| Formula | Space group | System | Theory | Result |
|---|---|---|---|---|
| Bi$_2$LuAlO$_6$ | P4/mmm | - | DFT (PBE) | density 9.076 g/cm³; mean distance to the nearest neighbour 2.107 Å; lattice constant a 4.086 Å; lattice constant c 7.847 Å; mean distance from the Lu site to its 6 nearest neighbours 2.076 Å |
| SnSi$_2$Ge$_3$ | Imm2 | under uniaxial strain of -2% in the [010] direction | DFT-LDA | longest distance from Si to its first shell of neighbours 2.408 Å; mean transverse strain 0.425 % |
| Si$_3$CSn$_2$ | P3m1 | (0001) biaxial strain, ε = +1.5% | DFT-LDA | volume 20.4 Å³/atom |
| LuAlO3 | R3m | - | DFT (PBEsol) | shear modulus (Hill average) 85.49 GPa; Young's modulus (Hill average) 223.2 GPa; elastic constant C11 275.5 GPa; elastic constant C12 127.8 GPa; elastic constant C13 154.7 GPa |